{"formula": "AlYN2", "sg": "P-6m2", "xc": "DFT (r2SCAN)", "enthalpy of formation [eV per atom]": -1.23}
{"formula": "VBiPb2O6", "sg": "P4/mmm", "xc": "DFT (PBEsol)", "remark": "not the ground state", "enthalpy of formation [eV per atom]": -1.35}
{"formula": "WMoSSe3", "case": "sheet", "xc": "DFT (PBEsol)", "enthalpy of formation [eV per atom]": -0.72}
{"formula": "Mo4FeSe8", "sg": "F-43m", "xc": "DFT (PBEsol)", "enthalpy of formation [eV per atom]": -0.49}
{"formula": "Ge3S2Se", "sg": "Immm", "xc": "DFT (PBE)", "remark": "doubtful: it includes the strain energy of another functional's geometry", "enthalpy of formation [eV per atom]": -0.21}
{"formula": "MoZrP", "sg": "P-62m", "xc": "DFT (PBE)", "remark": "doubtful: it includes the strain energy of another functional's geometry", "enthalpy of formation [eV per atom]": -1.01}
{"formula": "Ga3N2P", "sg": "P3m1", "xc": "DFT (r2SCAN)", "enthalpy of formation [eV per atom]": -0.37}
{"formula": "HfSr2GeO6", "sg": "Fm-3m", "xc": "MACE-MPA-0 (machine-learned potential)", "enthalpy of formation [eV per atom]": -2.99}
{"formula": "AlGa2In3Sb6", "sg": "Cm", "xc": "PBEsol+D3(BJ)", "remark": "doubtful: it includes the strain energy of another functional's geometry", "enthalpy of formation [eV per atom]": 0.01}
{"formula": "HfWCSi", "sg": "R3m", "xc": "PW91", "remark": "doubtful: it includes the strain energy of another functional's geometry", "enthalpy of formation [eV per atom]": -0.33}
{"formula": "W2S3Se", "sg": "P3m1", "xc": "DFT (r2SCAN)", "remark": "doubtful: it includes the strain energy of another functional's geometry", "enthalpy of formation [eV per atom]": -0.81}
{"formula": "PbGaLu", "sg": "Imma", "xc": "MACE-MPA-0 (machine-learned potential)", "enthalpy of formation [eV per atom]": -0.17}
{"formula": "Pb2Si4C3Ge3", "sg": "P3m1", "xc": "rev-vdW-DF2", "enthalpy of formation [eV per atom]": 0.45}
{"formula": "Ge2SbGaTe5", "sg": "P3m1", "case": "P3m1 order with 10% unlike pairs", "xc": "MACE-MPA-0 (machine-learned potential)", "remark": "doubtful: it includes the strain energy of another functional's geometry", "enthalpy of formation [eV per atom]": -0.14}
{"formula": "TaNb3P4", "sg": "Cmmm", "xc": "RPBE", "remark": "doubtful: it includes the strain energy of another functional's geometry", "enthalpy of formation [eV per atom]": -0.57}
{"formula": "BiAgPI", "sg": "R3m", "xc": "PET-OMat-S (machine-learned potential)", "enthalpy of formation [eV per atom]": -0.07}
{"formula": "Ge6SiO8", "sg": "P6_3mc", "xc": "MACE-MPA-0 (machine-learned potential)", "enthalpy of formation [eV per atom]": -1.63}
{"formula": "PbSi4C3Ge2", "sg": "R3m", "xc": "TPSS", "remark": "doubtful: it includes the strain energy of another functional's geometry", "enthalpy of formation [eV per atom]": 0.08}
{"formula": "Be2ZnN2", "sg": "P-3m1", "xc": "PET-MAD-S 1.6 (machine-learned potential)", "enthalpy of formation [eV per atom]": -0.77}
{"formula": "AuC6", "sg": "P6/mmm", "xc": "DFT (PBEsol)", "enthalpy of formation [eV per atom]": 0.41}
{"formula": "MgSb2", "sg": "P2_1/m", "xc": "DFT (PBEsol)", "enthalpy of formation [eV per atom]": -0.10}
{"formula": "LiBiCl4", "sg": "C2/m", "xc": "PBE+D3(BJ)", "enthalpy of formation [eV per atom]": -1.35}
{"formula": "In3NPAs", "sg": "P3m1", "xc": "PET-MAD-S 1.6 (machine-learned potential)", "enthalpy of formation [eV per atom]": -0.11}
{"formula": "HgZn5SeTe5", "sg": "P3m1", "xc": "PET-MAD-S 1.6 (machine-learned potential)", "enthalpy of formation [eV per atom]": -0.54}